DFT results

ordered Ba$_2$SnSe$_{0.5}$S$_{3.5}$ in #1
functional: HSE06
calculated band-gap energy: 3.2 eV

Hf2CoN in Cmcm
functional: PBEsol
remark: without LO-TO splitting
ω$_{max}$(Γ): 507 cm⁻¹

Ga3 Ge4 Zn1 in #44
functional: HSE06
calculated band-gap energy: 0.0 eV

Bi1 Nb1 O6 Pb2 in #12
functional: HLE17
m$_e$*: 0.72 m0

K3 S2 Sb1 Se2 in #42
functional: MN15-L
harmonic mean of the directional hole effective masses: 1.336 m0

LiRhF4 in Cmmm, +2.4% uniaxial strain along [010], other dimensions held
functional: HSE06
mean nearest-neighbor separation: 1.971 Å
shortest F nearest-neighbour distance: 1.956 Å
maximum first-shell bond length around fluorine: 2.323 Å

YZr2Rh3 in P4/mmm
functional: rev-vdW-DF2
D(E) averaged from about 0.4 eV below to about 0.4 eV above E$_F$: 0.807 states/eV per atom

Nb1 Ni5 in #216, at 4 GPa
functional: r2SCAN+rVV10
calculated band-gap energy: 0.0 eV

Ag2CdGeSe4 in I-4
functional: PET-MAD-S 1.6 (machine-learned potential)
bulk modulus B$_0$: 48 GPa

F8 In1 Pt2 in #12, +1% biaxial strain in the (010) plane
functional: r²SCAN
maximum first-shell bond length around platinum: 2.029 Å

α-Zn$_2$V$_2$O$_7$, +3% biaxial strain in the (001) plane, other dimensions held
functional: PBEsol
remark: without LO-TO splitting
ω$_{max}$(Γ): 939 cm⁻¹

Ga1 Pt1 Ti1 in #194
functional: r²SCAN
D(E) averaged from about 0.2 eV below to about 0.2 eV above E$_F$: 0.565 states/eV per atom

Pb1 Se1 Te4 Zn4 in #139
functional: HISS
calculated band-gap energy: 0.0 eV

C1 N1 Nb1 Zr1 in #160
functional: rVV10
heat of formation: -1.1 eV atom⁻¹

O1 Sn6 in #162
functional: LDA (VWN)
D(E) averaged from about 0.2 eV below to about 0.2 eV above E$_F$: 0.576 states/eV per atom

Mg2 Ti3 in #166, -1.6% biaxial strain in the (0001) plane
functional: LDA (VWN)
D(E) averaged from about 0.2 eV below to about 0.2 eV above E$_F$: 1.559 states/eV per atom
spin polarization near E$_F$: 3.52 %
maximum local spin moment: 0.564 Bohr magnetons

AlBP2 in R3m
functional: PET-OMat-S+D3(BJ) (machine-learned potential)
remark: without LO-TO splitting
ω$_{max}$(Γ): 719 cm⁻¹

ordered Ba$_{0.5}$Sr$_{0.5}$LuSe$_3$ in #8
functional: HSE12+SOC
calculated band-gap energy: 3.1 eV

In1 N5 Sc2 Y2 in #12
functional: PET-OMAD-S (machine-learned potential)
remark: without LO-TO splitting
ω$_{max}$(Γ): 586 cm⁻¹

Cu2 La1 Mg1 in #225, +3.6% biaxial strain in the (111) plane
functional: LDA
D(E) averaged from about 0.2 eV below to about 0.2 eV above E$_F$: 0.711 states/eV per atom
mean Fermi speed: 4.142 10⁵ m/s
mean in-plane stress σ$_∥$ (positive = tensile): 3.221 GPa

F4 Nb1 in #139
functional: HSE06+D3(BJ)
calculated band-gap energy: 0.0 eV

O2 Pb1 Zn1 in #62, at 8 GPa
functional: PBEsol
lowest zone-center optical phonon frequency (negative if imaginary): 40.00 cm⁻¹

Al2 Ga1 P3 in #156, -1.2% biaxial strain in the (0001) plane
functional: PBEsol
lowest zone-center optical phonon frequency (negative if imaginary): 79.10 cm⁻¹
lattice thermal conductivity (κ$_{xx}$ + κ$_{yy}$ + κ$_{zz}$)/3 at 300 K: 45.44 W/m·K
phonon thermal conductivity perpendicular to the c-axis at 300 K: 50.97 W/m·K
c-axis κ$_{lat}$ at 300 K: 34.37 W/m·K
average κ$_L$ at 300 K (isotopically pure): 46.58 W/m·K

CuSi in Pm-3m
functional: PBEsol
remark: without LO-TO splitting
ω$_{max}$(Γ): 159 cm⁻¹